Simulation summary

Formula  Symmetry  System  Functional  Remark  Result
TiPt2Al  P4/mmm  -3% biaxial strain in the (001) plane  PBEsol  doubtful  energy relative to the unstrained cell 19.62 meV/atom
SrCF  C2/m  -3% biaxial strain in the (001) plane  r2SCAN  -  energy relative to the unstrained cell 11.39 meV/atom; mean in-plane stress, positive in tension -3.391 GPa
Co5Pd4Ni  P3m1  -2% uniaxial strain along [1-100]  EAM (force field)  -  energy relative to the unstrained cell 2.588 meV/atom; uniaxial stress, positive in tension -3.208 GPa
Cr2 Fe1 Ga1 N1  P4/mmm  +2.4% biaxial strain in the (001) plane, other dimensions held  LDA  -  energy relative to the unstrained cell 23.69 meV/atom; mean in-plane stress, positive in tension 14.34 GPa
scheelite-type YVO4  I41/a  -4.5% uniaxial strain along [001]  rSCAN  -  energy relative to the unstrained cell 14.35 meV/atom; uniaxial stress, positive in tension -8.609 GPa
Li1 Rb1 Se1  P4/nmm  +1.2% uniaxial strain along [100]  PBEsol  -  energy relative to the unstrained cell 0.415 meV/atom; uniaxial stress, positive in tension 0.466 GPa
Cs2InBiI6  Fm-3m  -3% biaxial strain in the (111) plane  r2SCAN  -  energy relative to the unstrained cell 4.700 meV/atom; mean in-plane stress, positive in tension -0.494 GPa
BaCa3Rh6Cu2  R3m  -3.6% uniaxial strain along [0001], other dimensions held  r2SCAN  doubtful  energy relative to the unstrained cell 12.84 meV/atom
Ge1 Mg2 O6 Si1  Cc  +1.2% uniaxial strain along [001]  rigid-ion Morse (force field)  doubtful: this method may have relaxed the cell to another structure than the given one  energy relative to the unstrained cell 0.757 meV/atom; uniaxial stress, positive in tension 1.765 GPa
Cr3Co  Pm-3n  +1.6% uniaxial strain along [001], other dimensions held  PBEsol  -  energy relative to the unstrained cell 4.036 meV/atom; uniaxial stress, positive in tension 7.611 GPa
Al1 O6 Sc1 Zn3  R3m  -1.5% biaxial strain in the (11-20) plane  PBEsol  -  energy relative to the unstrained cell 4.504 meV/atom; mean in-plane stress, positive in tension -3.855 GPa
Nb2MoO8  Cmm2  +2% biaxial strain in the (001) plane  PET-OMAD-S (machine-learned potential)  -  energy relative to the unstrained cell 14.59 meV/atom; mean in-plane stress, positive in tension 8.315 GPa